Computed values

When Zn2PI (space group Pna21, #33) is calculated with HSE06, the calculated band-gap energy is 2.9 eV.